DFT results

r²SCAN predicts that a Zn atom (bonded to 3 O; to 4 O without the defect; 2.15 Å from the defect) at an O vacancy holding one H (charge -1; as H on metal; the missing O was bonded to 2 In and 1 Ga; nearest metals Zn at 1.5 Å, In at 1.9 Å, Zn at 2.1 Å, Zn at 2.6 Å and Ga at 3.0 Å) in a-InGaZnO4 (cooling rate 270 K/ps) (remark: such values missed their lab check; a learned potential made the glass; metals trap two of the electrons, and in HSE06 such forms are almost never as stable as charge +1; includes a lasting rearrangement of the glass; the sign means little, as η is near 1) has a zinc-67 quadrupolar coupling C_Q of 46.1 MHz and an EFG asymmetry parameter η of 0.97.